First-principles data

V2AlC (No. 194), H trapped at a vacancy of V, 3-fold V-coordinated H, one Al atom transferred from the Al to the V sublattice / PBEsol on rescaled r²SCAN geometries (remark: not checked against measurements) / vacancy trapping energy of interstitial hydrogen neglecting zero-point energy (positive when trapping is favorable) 0.75 eV / H–vacancy binding energy (relative to interstitial H, positive for attraction, with r2SCAN ZPE correction) 0.73 eV
RuO2 (No. 136), H trapped at a vacancy of O, H coordinated by 3 Ru and 1 O / r2SCAN meta-GGA (remark: not checked against measurements; run without spin, though r2SCAN would give the crystal moments) / vacancy trapping energy of interstitial hydrogen neglecting zero-point energy (positive when trapping is favorable) 1.11 eV / interstitial H–vacancy binding energy including zero-point energy (positive = attractive) 1.25 eV
Ni2Si (No. 62), H trapped at a vacancy of Ni, energetically most favorable Ni site, H adjacent to 2 Ni and 1 Si / r²SCAN+rVV10 on rescaled r²SCAN geometries (remark: not checked against measurements; includes the vacancy's move to another kind of site) / vacancy trapping energy of interstitial hydrogen neglecting zero-point energy (positive when trapping is favorable) 0.37 eV / H–vacancy binding energy (relative to interstitial H, positive for attraction, with r2SCAN ZPE correction) 0.34 eV
MoN (Pnma), H trapped at a vacancy of N, H next to 6 Mo / RPBE on rescaled r²SCAN geometries (remark: not checked against measurements) / vacancy trapping energy of interstitial hydrogen neglecting zero-point energy (positive when trapping is favorable) 2.22 eV / H–vacancy binding energy (relative to interstitial H, positive for attraction, with r2SCAN ZPE correction) 2.34 eV